DFT results

With r2SCAN with semicore states, we obtain for the 24 Zn atoms in amorphous InGaZnO4 (cooled at 3 K/ps) (defect-free, quenched sample 8) (remark: such values missed their lab check; a learned potential made the glass) an overall mean magnitude of the ⁶⁷Zn NMR quadrupolar coupling C_Q of 21.9 MHz, a ⁶⁷Zn QCC C_Q (mean magnitude over the 16 atoms with oxygen coordination number 4) of 23.3 MHz and a ⁶⁷Zn QCC C_Q (mean magnitude over the 7 atoms with oxygen coordination number 5) of 20.2 MHz. Calculations on a regular Si-Si bond near the interface of SiO2 on Si0.75Ge0.25(001) strained to Si (1.6 Å into the Si0.75Ge0.25 from interface 1, total charge 0, reaction: Si-Si + H2 → Si-H + H-Si) with HSE06 + transition-state theory with a kT/h prefactor (remark: one path at one site in one model; the reactants have a lower arrangement; not checked against measurements) yield a log₁₀ of the forward reaction rate (s⁻¹) including zero-point energy at 125 °C of -7.6 and a log₁₀ of the forward reaction rate (s⁻¹) including zero-point energy at 400 °C of 1.0. With transition-state theory on rev-vdW-DF2//r2SCAN+rVV10, we obtain for the reaction [C2H3O2]* + Mo(C6H6)2 → [C2H3O2]Mo(C6H6)* + C6H6 at a full inhibitor layer of acetic acid (bound by AcOH + OH* → C2H3O2* + H2O; 5.4 per nm²) on non-crystalline Al2O3 with 7.2 surface OH groups per square nanometer (surface cell area 1.11 nm², p = 10 Pa) (remark: not checked against measurements; a structure isn't fully relaxed; from a constrained structure, not a true saddle; one patch of a glass that a learned potential made; the reference layer relaxed to a lower form; the slab has a lower form; with estimated vibrations) a log10 of the site-normalized net reaction rate in s⁻¹ at 150 °C, with competing channels neglected of -12.3, a log10 of the site-normalized net reaction rate in s⁻¹ at 250 °C, with competing channels neglected of -9.5 and a log10 of the site-normalized net reaction rate in s⁻¹ at 350 °C, with competing channels neglected of -7.7. With PBEsol (partly with r2SCAN force constants) + T-matrix and Boltzmann transport, we obtain for Cu replacing Mg in MgO (magnesia) in Fm-3m ([defect] = 1×10²⁰ cm⁻³, q = -1, ignoring scattering from mobile carriers) (remark: the same calculation in r2SCAN missed its lab check on dopants that give free carriers; the defect's scattering is probably a little low) an avg. phonon-defect relaxation rate 1/τ_def (f = 2 THz) of 2.9 ns⁻¹, an avg. phonon-defect relaxation rate 1/τ_def (f = 3 THz) of 280 ns⁻¹, an avg. phonon-defect relaxation rate 1/τ_def (f = 4 THz) of 20 ns⁻¹, an avg. phonon-defect relaxation rate 1/τ_def (f = 6 THz) of 32 ns⁻¹, an avg. phonon-defect relaxation rate 1/τ_def (f = 8 THz) of 80 ns⁻¹ and an avg. phonon-defect relaxation rate 1/τ_def (f = 12 THz) of 100 ns⁻¹. Calculations on Ba4Zr3O10 (Ruddlesden-Popper) (I4/mmm, stress-free) with r2SCAN+rVV10 (remark: not checked against measurements) yield an O character of the VBM of 0.99, a fractional contribution of zirconium to the conduction band edge of 0.89 and a fractional contribution of barium to the conduction band edge of 0.07. With rev-vdW-DF2, we obtain for MoF5(ads) on F-precovered Mo(110) with an F areal density of 7.1 × 10^14 cm⁻² (1.12 nm² of surface per periodic cell) (remark: a rough estimate, and no saddle; the path's top lies elsewhere) an E_pen through the adlayer (relative to the gas phase) of 0.14 eV. With r2SCAN+rVV10, we obtain for HCl adsorbed on a free monolayer of MoS2 (coverage 0.72 per nm², intact) a net QTAIM charge of the adsorbate of -0.02 e and an adsorption-induced vacuum level shift of 0.27 eV. Calculations on the surface reaction SiBr3N(CH3)2_ads → N(CH3)2_ads + SiBr3_ads on C54 TiSi2(111), Si termination with r2SCAN+rVV10//rev-vdW-DF2 (remark: not checked against measurements) yield a reaction energy with each species adsorbed separately of -0.62 eV.